Computed values

Compound & Space group & observed & Functional & ΔE_f [eV atom⁻¹] \\
\hline
Ag3SrSb2 & P-3m1, #164 & - & r²SCAN & -0.36 \\
stannite-type CdCu2SiTe4 & - & - & optB86b-vdW & -0.12 \\
TaRh & P4/mmm & - & PBEsol & -0.48 \\
Nb4Ta4Ag7NaO24 & I4mm, #107 & - & HSE06 & -2.08 \\
Rh5W & Cmmm, #65 & - & r²SCAN & -0.20 \\
Pd20La3Si6 & Fm-3m, #225 & - & r²SCAN & -0.81 \\
TaCo2Te2 & Pnma, #62 & - & r2SCAN+rVV10 & -0.26 \\
AlNi6Ta & P63/mmc, #194 & - & r²SCAN & -0.40 \\
MoUC2 & Pnma, #62 & - & PBEsol & -0.34 \\
ZnGe2O5 & Cmcm, #63 & - & HSE06 & -1.58 \\
Cr2SiO4 & Fddd & - & r2SCANh & -2.45 \\
wolframite-type zinc molybdate & - & ZnMoO4 (P-1): formation enthalpy -1139.7 kJ/mol & r2SCAN+rVV10 & -2.03 \\
Nb8NaO14 & Pbam, #55 & - & r²SCAN & -2.64 \\
CoSm2BaO5 & Immm, #71 & - & r2SCAN+U & -3.08 \\
ε-tantalum nitride & P-62m, #189 & TaN (phase not stated): formation enthalpy -251 kJ/mol (single crystal, 298 K) & r²SCAN & -1.36 \\
CoLiGe & P4/nmm, #129 & - & r²SCAN & -0.23 \\
MoCu2O4 & I41/amd, #141 & - & HSEsol & -1.28 \\
V3Ba2O9 & P21, #4 & - & r2SCAN+U+rVV10 & -2.84 \\
In4IrLa & Pmma, #51 & - & r²SCAN & -0.54 \\
copper(I) vanadate & I-42m, #121 & - & r2SCAN+rVV10 & -1.38 \\
Pd7CdAs2 & I4/mmm & - & r²SCAN & -0.39 \\
Ti5Sn & Cmcm & - & r²SCAN & -0.21 \\
Hf7CrO16 & P1, #1 & - & r2SCAN0 & -3.60 \\
CuY2Te & Cmcm, #63 & - & r²SCAN & -0.87 \\